DFT results

KInSe2 [R-3m]
functional: DFT-r2SCAN
pressure derivative of the average refractive index (dn/dP): -1.61 10⁻³ per GPa
stress-optical constant C_max: 10.7 per TPa
maximum acousto-optical figure of merit n⁶p²/(ρv³) for longitudinal sound waves: 4.40 10⁻¹⁵ s³/kg